water attack on cluster-modeled InN (In(OH)₂(H₂O)-NHIn(OH)₂(H₂O)) with In-N bond rupture in aqueous solution (3 further explicit waters, in pure water, hydrolysis) was studied in ωB97M-V/SMD//B3LYP-D4 (remark: this method missed its lab check; the metal has fewer neighbors than in many solids, so may react far more easily than its film; the metal may hold too few waters; ωB97M-V's barriers on metals are below measured ones; forms with a further bridge, which can be much lower, were left out), where its gas-phase electronic energy component of the Gibbs free energy of activation at 25 °C equals 31.3 kJ/mol, its continuum solvation term of the activation Gibbs energy ΔG‡ at 25 °C equals 22.6 kJ/mol, its zero-point vibrational energy (ZPVE) contribution to the Gibbs energy of activation at 25 °C equals -0.7 kJ/mol, its thermal enthalpy term in the activation free energy at 25 °C equals -3.4 kJ/mol and its entropic contribution (−TΔS‡) to the Gibbs free energy of activation at 25 °C equals 6.5 kJ/mol. Within HSE06 on r2SCAN+rVV10 geometries, Sn-doped 2H-MoS₂ (P63/mmc) with 4.17% of Mo sites substituted (7.7×10²⁰ cm⁻³) (bulk layered crystal, periodic array of neutral dopants, at the undoped r2SCAN+rVV10 lattice, site symmetry mm2, no spin-orbit coupling) (remark: not checked against measurements; another form is close in energy, and other methods may prefer it) is found to have an EC(doped) − EC(undoped) with the host cores aligned of -0.011 eV, a spectral weight retained by the conduction band edge of 83 %, a proportion of the CBM wavefunction residing on Sn of 1.1 % and an exchange splitting of the conduction band minimum (minority minus majority spin) of 0.100 eV. The aluminum-gallium pair (Al_Si–Ga_Si) in diamond cubic Si (space group Fd3̄m) (net spin 1 μB at charge -1 and 0 μB at charge -2) was studied in DFT-r2SCAN (remark: the pair isn't bound at some charges; such energies were too low in their lab check), where its vertical photoionisation energy for electron release from charge state -2 equals 0.21 eV and its vertical emission energy for radiative capture of a hole by the defect in charge state -2 equals 0.57 eV. Within ωB97X-D3(BJ), PtF₆ + CH₃CH₂OH → Pt(CH₃CH₂O)F₅ + HF (gas-phase protonolysis) is found to have a R_Pt–F (reacting bond in reactant 1) of 1.82 Å, a MBO of the reacting Pt–F bond in reactant 1 of 0.93, a Pt Hirshfeld charge (first reactant) of 1.05 e, a H–O interatomic distance for the bond undergoing reaction in the second reactant of 0.96 Å and a Mayer bond order of the reacting H-O bond in the second reactant of 0.98. Within PBEsol on r2SCAN geometries, Nb-site Cr at the energy barrier top for 1/2[11̄1] shear on (110) in Nb (space group Im3̄m) (remark: not checked against measurements; this method finds another magnetic state) is found to have a segregation energy at the site closest to the fault plane (negative = bound) of 0.030 eV and a ΔE_seg (most favorable site near the fault, negative = segregation favored) of -0.028 eV. interstitial O near the interface of amorphous HfO2 on amorphous InGa3Zn2O8 (2.5 Å into the amorphous HfO2 from interface 1, bonded to 2 Hf + 1 O at charge +2, bonded to 3 Hf + 1 Zn at charge -2) was studied in DFT-HSE06 (remark: one site in one model; the defect moves or rebonds away from this site; its depth differs with its charge; this method missed its lab check), where its trap energy ET − EV for the +2/0 transition, with respect to the a-InGa₃Zn₂O₈ valence band equals 1.28 eV, its trap level (+2/0) below EC of a-InGa₃Zn₂O₈ equals 1.58 eV, its trap energy ET − EV for the +2/0 transition, with respect to the a-HfO₂ valence band equals 0.74 eV and its trap level (+2/0) below EC of a-HfO₂ equals 4.81 eV. the third transition state in the aqueous oxidation of the Ge-Ge bond of GeH2(OH)-GeH3 (a cluster model of germanium) by H2SO5 (3 further explicit waters, etchant at 1 mol/L, its parts already together, multistep oxidation; at this point: 2 Ge-O bonds form, Ge-Ge breaks, O-O breaks and H transfer) was studied in ωB97M-V/SMD//B3LYP-D4 (remark: probably too high, as this functional overestimates saddles with a long O-O bond), where its WBI of the Ge–Ge bond to the leaving group equals 0.65, its IAO charge on the central Ge atom equals 0.81 e, its q_IAO(leaving Ge) equals 0.36 e and its forming-bond Ge–O Wiberg index equals 0.09. A Zn atom (bonded to 4 O; 3.76 Å from the defect) at interstitial H (charge -1; as H on metal; nearest metals Zn at 1.6 Å, Zn at 1.7 Å, Zn at 2.8 Å, Zn at 3.1 Å and Zn at 3.2 Å) in amorphous gallium zinc oxide with an atomic Ga:Zn ratio of 1:5 was studied in HSE06 on r2SCAN geometries (remark: such values missed their lab check; a learned potential made the glass; usually not the lowest form at this charge; includes a lasting rearrangement of the glass), where its C_Q(⁶⁷Zn) equals 45.9 MHz.